DFT results

TaW₃S₈ (Imm2), As on the S site (As_S) (site 4 of 4), 1 in 16 by DFT (LDA) => density of states N(E) averaged over approximately EF ± 0.4 eV 0.288 states/eV per atom
Cs₂IrFCl₅ (I4mm), (100) face, 10.7 Å film by hybrid DFT (HSE06) => ionization potential (IP) 6.98 eV
InAl7N8 (Cm), neutral Al vacancy (site 3 of 5), 32-atom cell by AM05 => total magnetic moment per cell 3 μB, largest atomic spin magnetic moment 0.466 μB
Y₇Pd₂Se₂ (Imm2) by MACE-MPA-0 (machine-learned potential) => bulk modulus B0 64 GPa
Mg₂CdO₃ (Cc), neutral Mg monovacancy (V_Mg) (site 2 of 2), 36-atom cell by MS1 => total magnetic moment per cell 2 μB, largest atomic spin magnetic moment 0.484 μB
RuNi₆Cu (P4/mmm), neutral Ru monovacancy (V_Ru), 32-atom cell by DFT (r2SCAN) => density of states N(E) averaged over approximately EF ± 0.4 eV 1.013 states/eV per atom, spin polarization near EF -43.96 %, total magnetic moment per cell 20.42 μB, largest atomic spin magnetic moment 1.684 μB
SnPt₃S₈ (P2/m) by HSE12s => theoretical bandgap energy 1.91 eV
Y₂ScZn (P4mm), (110) face, 12.1 Å film by PET-OMAD-S (machine-learned potential) => specific surface energy 0.95 J m-2
hexagonal LiO (P63/mmc), Pb substituting for Li (site 1 of 2), 1 in 36 by DFT-PBEsol => substitution energy 5.18 eV
TiPtAu (I4mm), (110) face, 11.8 Å film by TASK => density of states N(E) averaged over approximately EF ± 0.2 eV 0.481 states/eV per atom
Rb₂PdCl₃I (Amm2), (110) face, 10.3 Å film by DFT (r2SCAN) => electron affinity (EA) 3.94 eV
BaSr2Lu4O9 (R32) by hybrid DFT (HSE06) => mixing energy relative to Ba₃Lu₄O₉ and Sr₃Lu₄O₉ in the R32 structure -5.388 meV per atom
Cs₃IrF₆ (C2/m), neutral Cs monovacancy (V_Cs) (9-fold site), 30-atom cell by DFT (r2SCAN) => total magnetic moment per cell 1 μB
Zr₄IrRhCo₂ (Amm2) by BEEF-vdW => density of states N(E) averaged over approximately EF ± 0.4 eV 0.694 states/eV per atom, mixing energy relative to Zr₂IrCo and Zr₂RhCo in the Cmcm structure -0.408 meV per atom
TlPS₃ (Immm), (110) face, 10.2 Å film by DFT-PBEsol => electron affinity (EA) 4.00 eV
Nb₂CuZn₃ (P6₃/mmc), (101̄0) face, 4.3 Å film by DFT-PBEsol => WF 4.23 eV